{"formula": "Li2RbCsBr4", "sg": "Imm2", "xc": "HSE06 hybrid DFT", "calculated bandgap energy [eV]": 5.3}
{"formula": "CuAg7", "sg": "R-3m", "case": "-2% biaxial strain in the (0001) plane", "xc": "N12", "calculated bandgap energy [eV]": 0.0}
{"formula": "Ti4O5", "sg": "I4/m", "case": "-2% biaxial strain in the (100) plane", "xc": "GFN1-xTB (tight binding)", "calculated bandgap energy [eV]": 0.0}
{"formula": "LaGeTeO6", "sg": "P312", "xc": "WC", "calculated bandgap energy [eV]": 0.0}